Calculated properties

DFT-PBEsol gives FeLaRuSi₂ (space group I4̄m2, No. 119) a theoretical VBM–CBM gap of 0.00 eV. BEEF-vdW gives Br₅ClCs₂Ir(100) (space group I4mm, No. 107) (3.7 Å film) a theoretical VBM–CBM gap of 0.00 eV.